{"compound": "In₃Rh₇", "space_group": "P1̄", "system": "point defect v_Rh⁰ (site 4 of 4), 30-atom host supercell, In-rich regime", "method": "r²SCAN+D3(BJ)", "formation energy E_f [eV]": 1.11}
{"compound": "Al₆AsP₂Sb₃", "space_group": "P3m1", "system": "point defect v_P⁰ (site 2 of 2), 48-site supercell, all Δμ = 0 relative to the elemental phases", "method": "vdW-DF3-opt2", "remark": "doubtful: it includes the strain energy of another functional's geometry", "formation energy E_f [eV]": 3.12}
{"compound": "Ba6Pt2PdAu", "space_group": "R3", "system": "neutral Pd interstitial, 30-atom cell, from the pure elements", "method": "r2SCAN", "formation energy E_f [eV]": -0.74}
{"compound": "Mo₂Si₃Ta₂W", "space_group": "C2/c", "system": "point defect v_Si⁰ (next to 4 Mo, 2 Si and 4 Ta), 32-site supercell, all Δμ = 0 relative to the elemental phases", "method": "r²SCAN+D3(BJ)+SOC", "remark": "doubtful: it includes the strain energy of another functional's geometry", "formation energy E_f [eV]": 3.01}
{"compound": "AsGa₆N₃P₂", "space_group": "Pm", "system": "point defect v_N⁰ (site 1 of 3), 24-site supercell, all Δμ = 0 relative to the elemental phases", "method": "r2SCAN", "formation energy E_f [eV]": 2.48}
{"compound": "Pd₃Se₄", "space_group": "R3̄m", "system": "point defect Se_Pd⁰ (next to 6 Se), 28-atom host supercell, Pd-rich regime", "method": "optB88-vdW", "remark": "doubtful: it includes the strain energy of another functional's geometry", "formation energy E_f [eV]": 1.87}
{"compound": "P₄Sr", "space_group": "P2₁/c", "system": "point defect v_P⁰ (4-fold site), 30-atom host supercell, P-rich regime", "method": "HSE06", "remark": "doubtful: it includes the strain energy of another functional's geometry", "formation energy E_f [eV]": 1.45}
{"compound": "Sr2Pt4GaAl3", "space_group": "P-4m2", "system": "neutral Pt vacancy (site 2 of 3), 30-atom cell, from the pure elements", "method": "HSE06", "remark": "doubtful: it includes the strain energy of another functional's geometry", "formation energy E_f [eV]": 1.98}
{"compound": "HfPt₂Se₈Sn", "space_group": "C2/m", "system": "point defect v_Se⁰ (site 1 of 4), 24-site supercell, all Δμ = 0 relative to the elemental phases", "method": "PET-OMAD-S (machine-learned potential)", "remark": "doubtful: it includes the strain energy of another functional's geometry", "formation energy E_f [eV]": 2.07}
{"compound": "As₄MgRu₆", "space_group": "P6̄m2", "system": "point defect v_Ru⁰ (11-fold site), 33-site supercell, all Δμ = 0 relative to the elemental phases", "method": "PBEsol", "formation energy E_f [eV]": 0.90}
{"compound": "CuPd₆Zn₂", "space_group": "Fmmm", "system": "point defect Hᵢ⁰, 27-site supercell, all Δμ = 0 relative to the elemental phases", "method": "HSE06", "remark": "doubtful: it includes the strain energy of another functional's geometry", "formation energy E_f [eV]": -0.28}
{"compound": "Ga₅Zn₃", "space_group": "R3̄m", "system": "point defect v_Ga⁰ (next to 2 Ga and 4 Zn), 32-atom host supercell, Ga-rich regime", "method": "PBEsol", "remark": "doubtful", "formation energy E_f [eV]": 0.21}
{"compound": "Cd₃MgSeTe₃", "space_group": "R3m", "system": "point defect v_Te⁰ (site 3 of 3), 32-site supercell, all Δμ = 0 relative to the elemental phases", "method": "r2SCAN", "formation energy E_f [eV]": 2.97}
{"compound": "InNi₂Sn₄Y₄", "space_group": "P1̄", "system": "point defect v_Y⁰ (16-fold site), 33-site supercell, all Δμ = 0 relative to the elemental phases", "method": "PET-OMAD-S (machine-learned potential)", "formation energy E_f [eV]": 2.99}
{"compound": "AuCu₅Ga₂", "space_group": "I4/mmm", "system": "point defect Cu_Ga⁰, 32-site supercell, all Δμ = 0 relative to the elemental phases", "method": "optPBE-vdW", "remark": "doubtful: it includes the strain energy of another functional's geometry", "formation energy E_f [eV]": 0.01}
{"compound": "BaSr15", "space_group": "P4/mmm", "system": "neutral Sr vacancy (site 3 of 7), 32-atom cell, Sr-rich", "method": "optB88-vdW", "remark": "doubtful: it includes the strain energy of another functional's geometry", "formation energy E_f [eV]": 1.11}